DFT results

- titanium niobium silicide TiNbSi4 (F222, orthorhombic), Zr substitutional on Ti (Zr_Ti), 25% Zr doping: PBEsol DOS within ~0.4 eV of E_F 0.267 states/eV per atom
- Ti-Al compound Ti3Al5 (Pmmm, orthorhombic): PBE DOS within ~0.4 eV of E_F 0.596 states/eV per atom
- CdSnPAs (R3m, rhombohedral), neutral Sn-site vacancy (V_Sn), periodic cell with 28 atoms: PBEsol DOS within ~0.4 eV of E_F 0.276 states/eV per atom
- Ni-Cu-Al compound NiCuAl3 (P-3m1, trigonal), Li substitutional on Cu (Li_Cu), 1-in-6 replacement: SCAN DOS within ~0.4 eV of E_F 0.197 states/eV per atom
- cobalt nickel silicide CoNi3Si8 (Cmmm, orthorhombic): AM05 DOS within ~0.4 eV of E_F 0.196 states/eV per atom
- HfTiSi4 (Amm2), Ta substituting for Hf, 1 in 9: r2SCAN DOS within ~0.4 eV of E_F 0.259 states/eV per atom
- Hf6CoNi3Si6 (Cm): optB88-vdW DOS within ~0.4 eV of E_F 0.542 states/eV per atom
- TaWN2 (Pmm2), neutral Ta vacancy, 32-atom cell: PBEsol DOS within ~0.4 eV of E_F 0.271 states/eV per atom
- GaBAs2 (P3m1), Te substituting for As (next to 4 B), 6.25% Te: PBE DOS within ~0.4 eV of E_F 0.120 states/eV per atom
- titanium tantalum silicide TiTaSi2 (P-6m2, hexagonal): r2SCAN DOS within ~0.4 eV of E_F 0.465 states/eV per atom
- Nb-W compound Nb2W3 (I4/mmm, tetragonal), neutral W antisite on the Nb site (W_Nb), periodic cell with 25 atoms: PBEsol DOS within ~0.4 eV of E_F 0.506 states/eV per atom
- B2 IrAl (Pm-3m), neutral Al vacancy, 32-atom cell: LAK (remark: doubtful) DOS within ~0.4 eV of E_F 0.114 states/eV per atom
- WMoC (I-4m2), neutral C vacancy (next to 4 Mo and 2 W), 30-atom cell: PBE DOS within ~0.4 eV of E_F 0.483 states/eV per atom
- Fe-Co-Pt compound Fe2CoPt (Pmm2, orthorhombic), Ni substitutional on Pt (Ni_Pt) (next to 3 Co, 8 Fe and 3 Pt), 1-in-6 replacement: PBE DOS within ~0.4 eV of E_F 0.763 states/eV per atom, spin polarization near E_F -52.52 %, total spin magnetic moment of the cell 46.62 μB, largest on-site spin moment 2.844 μB
- Sn2Si3C4Ge (Cm, monoclinic): AM05 DOS within ~0.4 eV of E_F 0.116 states/eV per atom
- GeSb2Se2Te2 (R-3m), neutral Se-on-Te antisite, 28-atom cell: AM05 (remark: doubtful: the cells may differ in a second way, such as a distortion that only some of them made, so their differences needn't come from the stated change) DOS within ~0.4 eV of E_F 0.290 states/eV per atom